First-principles data

| Crystal | Symmetry | Method | Result |
|---|---|---|---|
| Y3BiSb2 | P-3m1, No. 164 | r2SCAN+rVV10 | magnitude of the Sb quadrupole coupling constant 3.43 MHz; highest zero-field quadrupole resonance frequency of the Sb nuclei 1.03 MHz |
| C4H10CuIN2 | C2/m, No. 12 | r2SCAN+rVV10 | magnitude of the Cu quadrupole coupling constant 28.3 MHz; highest zero-field quadrupole resonance frequency of the Cu nuclei 16.1 MHz; principal EFG component V_zz at the I site 25.5 ×10²¹ V/m²; quadrupole asymmetry parameter for iodine 0.38; magnitude of the I quadrupole coupling constant 425 MHz; highest zero-field quadrupole resonance frequency of the I nuclei 124 MHz |
| Ta2Pt9Cu | P4/mmm, No. 123 | r²SCAN | magnitude of the Cu quadrupole coupling constant 10.9 MHz; highest zero-field quadrupole resonance frequency of the Cu nuclei 5.43 MHz |
| Sr2PdZn4Ge3 | P-4m2 | r²SCAN | magnitude of the Pd quadrupole coupling constant 128 MHz; highest zero-field quadrupole resonance frequency of the Pd nuclei 38.3 MHz |
| Sr2ZnF6 | Cmce, No. 64 | r²SCAN | magnitude of the Zn quadrupole coupling constant 19.1 MHz; highest zero-field quadrupole resonance frequency of the Zn nuclei 5.45 MHz |
| Mg2Pt2Al | C2/c, No. 15 | r²SCAN | magnitude of the Al quadrupole coupling constant 14.6 MHz; highest zero-field quadrupole resonance frequency of the Al nuclei 4.24 MHz |
| NbV2Mo6 | P-1, No. 2 | r²SCAN | magnitude of the V quadrupole coupling constant 0.490 MHz; highest zero-field quadrupole resonance frequency of the V nuclei 0.103 MHz |
| Rb2U3NbO12 | C2/m, No. 12 | r2SCAN+U | magnitude of the Nb quadrupole coupling constant 20.0 MHz; highest zero-field quadrupole resonance frequency of the Nb nuclei 3.33 MHz |